DFT results

rhombohedral SnSTe [#160], neutral Va(S) (site 1 of 2), 24-atom supercell by DFT (PBEsol) => average DOS within approximately ±0.4 eV of the Fermi level 0.423 states/eV per atom
orthorhombic Zr2ZnSi [#38], neutral Va(Si), 28-atom cell, chemical potentials of the pure elements by DFT (PBEsol) => E_form 3.83 eV
Sn2GeSiO8 [Imm2], W substituting for Sn (site 2 of 2), 1 in 8 by r2SCAN meta-GGA => a-axis lattice constant 6.408 Å, unit-cell edge length b 6.442 Å, unit-cell edge length c 5.989 Å, mean distance between the dopant and its 6 nearest neighbours 2.011 Å, volume change per atom -0.201 %
tetragonal Ba4SrAu2O8 [#139] by DFT (PBEsol) => cell volume per atom 16.7 A^3/atom